DFT results

Compound, Space group, Case, Functional, Remark, Result
vanadium indium oxide V3InO6, R3, -, DFT (PBEsol), -, cell volume per atom 10.5 Å3/atom
SnCs2Cl2At2, I4/mmm, "chlorine-site fluorine, 1/10 substitution", HSE06 hybrid DFT, -, ΔE_sub -1.38 eV
rubidium potassium fluoride Rb4KF5, Immm, "neutral fluorine self-interstitial, 30-atom host supercell", r2SCAN+D3(BJ)-ATM, -, theoretical widest gap in the density of states around EF 4.989 eV; theoretical electronic gap between occupied and empty levels 1.457 eV
silver zinc indium selenide AgZnInSe3, Cm, "(010) surface, film thickness 8.3 Å", HSE06 hybrid DFT, -, average nearest-neighbor distance 2.486 angstrom; z_max − z_min of the slab's atomic positions 7.013 angstrom; minimum atomic pair distance r_min 2.400 angstrom
titanium tin oxide Ti5Sn3O, P63/mcm, "neutral tin-on-titanium antisite (8-fold site), 36-atom host supercell", r2SCAN+D3(BJ)-ATM, -, DOS within ~0.4 eV of EF 0.656 states/eV per atom
LaPtAl, Pnma, "(001) surface, 3.9 Å film", DFT (PBEsol), -, surface formation energy 1.08 J m⁻²
Hf3Sn2Se5Te5, P1, "neutral Se vacancy (site 5 of 5), 30-atom cell", TM, -, DOS within ~0.4 eV of EF 0.327 states/eV per atom
IrPdZnSn, I-4m2, "(100) surface, 12.4 Å film", MS0, -, WF 4.61 eV
intermetallic Sc3Rh2PdGa3, P-62m, -, DFT (PBEsol), -, cell volume per atom 16.5 Å3/atom
barium selenide Ba2Se3, P-1, "(010) surface, film thickness 14.7 Å", HISS, -, theoretical direct band gap 2.917 eV
Ba4NiO6, R-3c, "neutral Ni interstitial, 44-atom cell, from the pure elements", DFT (PBEsol), -, energy of formation 1.86 eV
Zr2HfS3Se3, -, 2D slab, r2SCAN+D3(BJ), doubtful, valence band maximum below the vacuum level 6.22 eV
zirconium niobium molybdenum sulfide ZrNb2MoS8, P3m1, "neutral molybdenum-on-niobium antisite (site 2 of 2), 36-atom host supercell", r2SCAN+rVV10, -, average outward breathing displacement of the defect's nearest neighbours -0.051 angstrom; maximum host-atom displacement Δr_max 0.051 angstrom
iron germanide Fe5Ge, P-3m1, "(11-20) surface, film thickness 4.0 Å", SOGGA, -, WF 4.76 eV
intermetallic Pd3Pt3Pb14, R3m, -, r2SCAN-L, -, DOS within ~0.4 eV of EF 0.505 states/eV per atom
lithium radium tin selenide Li2RaSnSe4, I-42m, -, r2SCAN meta-GGA, -, ΔHf -1.35 eV atom⁻¹
Hg4SSeTe2, I-42m, "neutral Hg vacancy, 32-atom cell, from the pure elements", r2SCAN meta-GGA, -, energy of formation 1.69 eV
hafnium carbide Hf2C, R-3m, "(11-20) surface, film thickness 8.1 Å", r2SCAN meta-GGA, "doubtful: the average over energy may be far from the value at the Fermi level itself, and can even change the other way", DOS within ~0.2 eV of EF 0.667 states/eV per atom
intermetallic La4AgIn (110) surface, P4/mmm, film thickness 8.3 Å, HSE06 hybrid DFT, -, WF 3.02 eV
cesium lithium iron chloride Cs2LiFeCl6, -, "(110) slab, ≈14-Å-thick layer", DFT (PBEsol), not the ground state, valence band maximum below the vacuum level 6.15 eV
potassium copper hydride KCuH2, I-42d, -, r2SCAN meta-GGA, -, bulk modulus 37 GPa
tin telluride SnTe5, P2/m, "(100) surface, film thickness 5.5 Å", DFT-LDA, doubtful: it includes the strain energy of another functional's geometry, surface formation energy 0.42 J m⁻²
intermetallic IrPd2Sn4 (10-11) surface, R-3m, film thickness 10.8 Å, vdW-DF2, doubtful: it includes the strain energy of another functional's geometry, surface formation energy 0.56 J m⁻²
CuAl2-type dichromium boride (101) surface, -, film thickness 8.1 Å, DFT (PBEsol), -, DOS within ~0.2 eV of EF 0.992 states/eV per atom